First-principles data

NbAl2 (space group I4/mmm) by PBEsol → crystallographic density Dx 5.04 g/cm³, decomposition energy (negative if stable) 280 meV/atom, density of states at the Fermi level 0.70 per eV per atom